Q: What does r2SCAN give for SnGaCl5 [Immm]?
A: The calculated band gap is 1.59 eV.

Q: What does PBEsol give for magnesium orthovanadate [Cmce]?
A: The calculated band gap is 3.30 eV.
Experiment gives it an optical gap of 3.85 eV (fundamental absorption boundary, optical absorption).

Task: estimate the DSH result for AuCuK₂C₄ [P4/mmm] (in the unit cell of Rb₂CuAuC₄).
Answer: calculated band gap 4.30 eV

Task: estimate the mTASK result for bismuth selenide [P4̄2₁c].
Answer: calculated band gap 1.80 eV
When Bi2Se3 (tetradymite, R-3m) is measured, the band gap is 0.27 eV (298 K).

Q: What does rev-vdW-DF2 give for AlRh₂Ta [P4/mmm] (-3% axial strain along [110] at fixed cross-section)?
A: The calculated band gap is 0.00 eV.

Task: estimate the LDA result for TiNb3S8 [P-3m1] (-3% biaxial strain in the (0001) plane).
Answer: calculated band gap 0.00 eV

Task: estimate the PBEsol+DMFT result for Co₁₂Ti₃Ta [Immm].
Answer: calculated band gap 0.00 eV

Task: estimate the revM11 result for C11H12FIN4O3 [P1].
Answer: calculated band gap 9.32 eV

Q: What does HSE12 give for SnIn₃Ag₈ [R3m] (+1% uniaxial strain parallel to [0001])?
A: The calculated band gap is 0.00 eV.

Task: estimate the LAK result for Bi6O8Te [R-3].
Answer: calculated band gap 2.12 eV

Task: estimate the PBEsol result for ZrK₂PoO₆ [P4/mmm] (P4/mmm configuration, 33% heteroatomic pairs).
Answer: calculated band gap 0.00 eV

Q: What does BLYP give for PdNiK₄S₄ [C2/m] (under biaxial strain of -1.2% in the (001) plane)?
A: The calculated band gap is 0.76 eV.

Q: What does r2SCAN give for Co₂Ir₃ [I4/mmm]?
A: The calculated band gap is 0.00 eV.

Task: estimate the r2SCAN result for CuAs₂O₆ [P1̄].
Answer: calculated band gap 1.60 eV

Task: estimate the r2SCAN result for FeCu₂BaS₄ [I4̄2m].
Answer: calculated band gap 0.00 eV

Q: What does r2SCAN+D3(BJ) give for C₁₂H₁₆Cl₂CuN₄O₈ [P1̄] (remark: doubtful: two programs disagree under rVV10)?
A: The calculated band gap is 1.84 eV.